First-principles data

La₂CrIr₃P₄ in P-4m2 by DFT-LDA -> density of states within about 0.2 eV of the Fermi level 0.423 states/eV per atom, spin polarisation near the Fermi level 11.96 %, largest spin moment on one atom 2.180 μB